Calculated properties

NH₂/NH-terminated β-Si₃N₄(0001) (6.0 NH₂ nm⁻², 6.0 NH nm⁻²), band of the antisymmetric N-H stretch of hydrogen-bonded NH2 bonded to N (mixed with the N-H stretch of NH bonded to Mo and N; one mode per cell) at the reacting site after the step N-MoF5* + N2H4 → N-MoF4(NHNH2)* + HF (earlier: MoF6 binds at N-H and loses F as HF; one surface proton had also moved), A_cell = 1.5 nm² by rev-vdW-DF2 (remark: the product may have lower forms) -> mean internuclear distance r of the bonds taking part in the stretch 1.026 angstrom